[GGA-PBEsol] Hg3Sn (space group C2/m): cell volume per atom = 24.2 Å3/atom
[GGA-PBEsol] Pt6CoNiSi8 (space group Cm): cell volume per atom = 14.1 Å3/atom